| Compound | Symmetry | Theory | Remark | Result |
|---|---|---|---|---|
| Ca2Zn6Sn | P-3m1 | r2SCAN | - | electrons per atom (filled shells, Zn 3d) 10; band centre from the Fermi level (filled shells, Zn 3d) -7.67 eV; electrons per atom (filled shells, Sn 5s) 1.7; band centre from the Fermi level (filled shells, Sn 5s) -7.78 eV; electrons per atom (filled shells, Sn 5p) 4.2; band centre from the Fermi level (filled shells, Sn 5p) -2.89 eV |
| ScSn2 | I41/amd | r2SCAN | - | unscreened plasma energy of free electrons 4.30 eV; least unscreened plasma energy over polarisations 2.91 eV; lowest plasmon 14.55 eV; plasmonic quality −ε1/ε2 at 633 nm 0.21; sunlight absorbed by an opaque piece 35 %; daylight through a 10 nm film 21 % |
| Na4InRh3O8 | R-3m | r2SCAN | - | nearest neighbours (Rh–O) 2.08 Å; nearest neighbours (In–O) 2.17 Å; nearest neighbours (Na–O) 2.32 Å |
| MgCoSb | R-3m | r2SCAN | - | states at the Fermi level per eV per atom of its element (Co 3d) 0.96; states at the Fermi level per eV per atom of its element (Sb 5s) 0.027; states at the Fermi level per eV per atom of its element (Sb 5p) 0.30 |
| SrAg2F4 | C2/m | r2SCAN | - | mean Bader charge (Ag) 0.73 e; mean Bader charge (Sr) 1.72 e; mean Bader charge (F) -0.79 e |
| Zn2Ga | Fd-3m | r2SCAN | - | nearest neighbours (Zn–Zn) 2.57 Å; nearest neighbours (Zn–Ga) 3.01 Å |
| LaMg3Ag2 | C2/m | r2SCAN | - | electrons per atom (filled shells, La 5d) 2.4; band centre from the Fermi level (filled shells, La 5d) -1.45 eV; electrons per atom (filled shells, La 4f) 0.1; band centre from the Fermi level (filled shells, La 4f) -1.29 eV; electrons per atom (filled shells, Ag 4d) 9.8; band centre from the Fermi level (filled shells, Ag 4d) -5.22 eV |
| MnMoF5 | C2/c | r²SCAN+U | elastically unstable | density 4.01 g/cm³ |